trigonal Ni6SbN2 [P-31m] | r²SCAN+rVV10 | net moment: 0.00 μB per atom
hexagonal CsVI3 [P63/mmc] | PBE+U | net moment: 0.00 μB per atom
tetragonal Li2MgZnAs2 [I-42d] | r2SCAN | net moment: 0.00 μB per atom
cubic Lu3InB [Pm-3m] | r2SCAN | net moment: 0.00 μB per atom
monoclinic germanium monoarsenide [C2] | r²SCAN+D4 | net moment: 0.00 μB per atom
RbGaH2 [Pnma] | HSE06 | net moment: 0.00 μB per atom
tetragonal Cs2LiAgTe4 [I-4m2] | r2SCAN | net moment: 0.00 μB per atom
monoclinic NiVO(PO4) [C2/c] | PBE+U | net moment: 0.50 μB per atom
hexagonal MoH [P63/mmc] | r2SCAN | net moment: 0.00 μB per atom
hexagonal Rb3Mo2Cl9 [P63/mmc] | r²SCAN+rVV10 | net moment: 0.00 μB per atom
Cr2CCl2 [R-3m] | r2SCAN | net moment: 0.00 μB per atom
cubic Fe9Ir7 [Pm-3m] | r2SCAN | net moment: 2.27 μB per atom
Cs5PtAu3 [Aea2] | r2SCAN | net moment: 0.00 μB per atom
rhombohedral Ag3SbTe3 [R3c] | r²SCAN+rVV10 | net moment: 0.00 μB per atom
rhombohedral Rb2CuMnCl6 [R-3m] | r²SCAN+U+rVV10 | net moment: 0.40 μB per atom
rhombohedral MnV2O7 [R-3] | r²SCAN+U | net moment: 0.00 μB per atom